{"compound": "tetragonal Cs2IrClBr5 (100)", "space_group": "I4mm, No. 107", "system": "11.0 Å thick film", "method": "BEEF-vdW", "WF [eV]": 6.1}
{"compound": "tetragonal AgAl (100)", "space_group": "P4/nmm, No. 129", "system": "5.7 Å thick film", "method": "r2SCAN+D3(BJ)+SOC", "remark": "doubtful: it includes the strain energy of another functional's geometry", "specific surface energy [J m-2]": 1.3}
{"compound": "monoclinic ordered Ga0.5Al0.5As0.5Sb0.5", "space_group": "Cm, No. 8", "system": "point defect Mg(Ga) (site 1 of 3), sublattice concentration 1/9", "method": "r2SCAN+D3(BJ)", "remark": "doubtful", "ΔE_sub [eV]": 0.0}
{"compound": "monoclinic Ba6SSe5", "space_group": "C2/m, No. 12", "system": "point defect Sb(Se) (site 2 of 3), sublattice concentration 1/20", "method": "PET-OMat-S (machine-learned potential)", "ΔE_sub [eV]": 2.9}
{"compound": "rhombohedral Cr3GaTiSe8", "space_group": "R3m, No. 160", "system": "neutral point defect Ti(Cr), 26 atoms per supercell, pure elements as reference", "method": "r2SCAN+rVV10", "remark": "doubtful: it includes the strain energy of another functional's geometry", "formation enthalpy [eV]": -1.4}
{"compound": "monoclinic Nb5C2", "space_group": "C2/c, No. 15", "method": "r2SCAN", "enthalpy of formation [eV/atom]": -0.5}
{"compound": "open-framework silicon (Si24)", "system": "point defect Ag(Si) (site 1 of 3), 8.33% Ag substitution", "method": "HSE06", "calculated energy of the lowest unoccupied state relative to the highest occupied state [eV]": 0.000}
{"compound": "tetragonal La4In2O (100)", "space_group": "I4/mmm, No. 139", "system": "7.3 Å thick film", "method": "r2SCAN+D3(BJ)", "specific surface energy [J m-2]": 1.0}
{"compound": "Nb2Co2In", "space_group": "P4/mbm", "system": "(100) surface, 7.0 Å film", "method": "r2SCAN", "density of electronic states g(E) within roughly 0.2 eV on either side of the Fermi level [states/eV per atom]": 0.867}
{"compound": "tetragonal HfPtPd2 (100)", "space_group": "I4/mmm, No. 139", "system": "9.9 Å thick film", "method": "HSE12s", "density of electronic states g(E) within roughly 0.2 eV on either side of the Fermi level [states/eV per atom]": 0.261}
{"compound": "trigonal nickel selenide (NiSe)", "space_group": "P-3m1, No. 164", "method": "r2SCAN", "density of electronic states g(E) within roughly 0.2 eV on either side of the Fermi level [states/eV per atom]": 0.836, "mean Fermi velocity ⟨v_F⟩ [10⁵ m/s]": 3.686}
{"compound": "tetragonal CaMnIrGe2 (100)", "space_group": "I-4m2, No. 119", "system": "6.0 Å thick film", "method": "rVV10", "remark": "doubtful: it includes the strain energy of another functional's geometry", "specific surface energy [J m-2]": 1.4}